{"compound": "Cd₆S₅Se", "space_group": "C222", "system": "neutral Se on the S site (Se_S) (site 2 of 3), 24-atom cell", "method": "HSE06", "calculated widest band gap in the vicinity of the Fermi level [eV]": 1.969, "calculated highest occupied to lowest unoccupied eigenvalue gap [eV]": 1.969}